According to PBEsol, neutral antisite zirconium on the hafnium sublattice in HfZrGe2As2 (P4mm) (pure-element reservoirs, 24-atom supercell) has an E_form of -0.3 eV.
According to WC, Cd2Zn3Hg3S2Te6 (C2) (remark: doubtful: it includes the strain energy of another functional's geometry) has an E_f of -0.3 eV per atom.
According to r2SCAN, Zn substituting for B in SrB2PtO6 (R-3) (1 in 8) has a lattice parameter a of 4.910 angstrom, a c of 16.82 angstrom, a doped-site bond distance d_avg, averaged over the 3 nearest neighbours of 1.897 angstrom and a relative change in mean atomic volume of 1.523 %.
According to r2SCAN, the (110) surface of Pt2Pd (I4/mmm) (3.9 Å film) has a mean nearest-neighbour (NN) spacing of 2.691 angstrom, a distance between the top and bottom atomic planes of the slab of 2.018 angstrom and a minimum atomic pair distance r_min of 2.664 angstrom.
At the r2SCAN+SOC level, an intermetallic Ca3Mg4Y2(0001) slab (P-3m1) (slab thickness = 10.2 Å) shows an E_vac − EF of 2.6 eV.
At the PBEsol level, ordered CdSe0.5Te0.5 (Cm) shows a lattice parameter a of 7.701 angstrom, a unit cell dimension b of 4.458 angstrom, a c of 14.74 angstrom, a ρ_calc of 5.750 g/cc, a mean nearest-neighbour (NN) spacing of 2.695 angstrom and an average bond length from Se to its 4 closest atoms of 2.673 angstrom.
At the PET-OMat-S (machine-learned potential) level, the calcium manganese fluoride CaMnF6 (Fm-3m) (remark: without LO-TO splitting) shows an ω_max(Γ) of 608 cm-1.
According to HSE06, vanadium on the zinc site in wolframite-type zinc tungstate (1-in-4 replacement) has a computed largest spacing between adjacent energy levels near the Fermi level of 2.856 eV, a computed energy of the lowest unoccupied state relative to the highest occupied state of 1.248 eV, a net spin magnetic moment per cell of 3 Bohr magnetons and a highest spin magnetic moment among all atomic sites of 2.500 Bohr magnetons.
According to PBEsol+DMFT, a (10-11) film of intermetallic Ti3In2 (≈8-Å-thick layer, film plane {411} in the underlying cubic frame, outermost In exchanged for Tl) has a computed energy gap of 0.0 eV.
At the HSE06 level, niobium on the titanium site in intermetallic Ti6Pt7Al16 (Fm-3m) (1-in-6 replacement) shows a substitutional energy of 0.4 eV.
According to vdW-DF2, an ordered Mg0.5Hg0.5S(1 0 0) slab (Pna2_1) (slab thickness = 3.5 Å) has an ionization potential of 5.9 eV.
According to HSE06, an intermetallic Sc3Au2Cu(1 0 1) slab (P4/mmm) (slab thickness = 12.6 Å) (remark: doubtful: it includes the strain energy of another functional's geometry) has a specific surface energy of 1.5 J m-2.
At the r2SCAN level, intermetallic NbMnCoGa (F-43m) (remark: doubtful: it includes the strain energy of another functional's geometry) shows an E_f of -0.2 eV per atom.
According to HSE06, intermetallic Sr2PtCd3Ga4 (P-4m2) has a computed energy gap of 0.0 eV.
According to HSE06, InGa3AsPSb2 (I212121) has a ρ_calc of 5.279 g/cc, a mean nearest-neighbour (NN) spacing of 2.533 angstrom, a lattice parameter a of 5.958 angstrom, a unit cell dimension b of 5.958 angstrom, a c of 23.87 angstrom and an average bond length from P to its 4 closest atoms of 2.501 angstrom.
At the r2SCAN level, strontium on the yttrium site in calcium yttrium oxide CaY2O4 (Cmcm) (1-in-8 replacement) shows a computed largest spacing between adjacent energy levels near the Fermi level of 3.407 eV and a computed energy of the lowest unoccupied state relative to the highest occupied state of 0.293 eV.
According to HSE12, the (11-20) surface of Rh3Cu (P-6m2) (4.0 Å film) (remark: doubtful: it includes the strain energy of another functional's geometry) has a specific surface energy of 2.0 J m-2.
According to PBEsol, the (010) surface of In5AlAs3Sb3 (Amm2) (8.6 Å film) has a density of electronic states g(E) within roughly 0.2 eV on either side of the Fermi level of 0.446 states/eV per atom.
At the rev-vdW-DF2 level, the (1 0 0) surface of barium copper silicide BaCu2Si (Pmmn) (slab thickness = 12.5 Å) shows an E_vac − EF of 3.1 eV.
According to r2SCAN+SOC, the (11-20) surface of CaZrP2 (R3m) (5.7 Å film) (remark: doubtful: it includes the strain energy of another functional's geometry) has a specific surface energy of 1.3 J m-2.
According to PBEsol, intermetallic Fe6PdPt (P4/mmm) has a magnetic moment of 2.1 μ_B/atom.
At the sX-LDA level, the silver copper aluminum sulfide AgCuAl2S4 (I-42m) shows a computed minimum vertical band gap of 2.433 eV.
At the HSE06 level, a (001) film of Nb (niobium metal) (thickness ≈ 14 Å, Mo substituted for the outermost Nb) shows a computed energy gap of 0.0 eV.
According to PET-MAD-S 1.6 (machine-learned potential), Si substituting for Mo in Mo (Im-3m) (1 in 32) has a substitutional energy of -0.6 eV.